Simulation summary

| Compound | Space group | System | Functional | Result |
|---|---|---|---|---|
| orthorhombic MnGeO₄ | Cmmm, No. 65 | biaxially strained by +1% in the (001) plane | PBE | hole eff. mass (directional harmonic avg.) 1.611 m₀; maximum local spin moment 2.608 Bohr magnetons; strain energy E_s 1.888 meV/atom; ⟨σ_∥⟩ (tension positive) 3.491 GPa |
| hexagonal MoRu₃ | P6₃/mmc, No. 194 | +3% biaxial strain in (0001), no Poisson relaxation | r2SCAN | mean NN distance 2.702 Å; d_min(Ru–first shell) 2.702 Å; first-shell Ru bond distance (max.) 2.822 Å |
| 4H-SiC | P6₃mc, No. 186 | +3.6% biaxial strain in (0001), no Poisson relaxation | r2SCAN | strain energy E_s 47.13 meV/atom; ⟨σ_∥⟩ (tension positive) 19.28 GPa |
| orthorhombic SrVOF₄ | Fdd2, No. 43 | - | PBE+U | maximum local spin moment 1.070 Bohr magnetons |
| tetragonal ordered Ba₀.₅Sr₀.₅Bi₃ | P4/mmm, No. 123 | -3% strain applied along the [100] axis | PBEsol | N(E) within ~0.2 eV of E_F 0.531 states/eV per atom; σ (uniaxial, tension positive) -0.767 GPa |
| tetragonal AgTlZn₂H₆ | P4/mmm, No. 123 | at p = 5 GPa | LDA | volume 9 A^3/atom |
| monoclinic B₆P₅N | Cm, No. 8 | [100]–[010] shear strain: +4.5% | PET-OMAD-S+D3(BJ) (machine-learned potential) | strain energy E_s 10.89 meV/atom; shear stress 7.525 GPa |
| cubic ZrCu₂Hg | Fm3̄m, No. 225 | - | PBEsol | formation enthalpy -0.2 eV per atom |